First-principles data

## LaPbSbO$_6$ in P312, at 20 GPa
DFT (r2SCAN) results
softest optical mode frequency at q = 0 (negative if unstable): -84.41 1/cm
⟨ε$_∞$⟩: 4.098
direction-averaged n(0): 2.024
optical birefringence (extraordinary minus ordinary): -0.144